Calculated properties

Zr3SnN (space group Cmcm)
functional: HISS
density of states within about 0.2 eV of the Fermi level: 0.344 states/eV per atom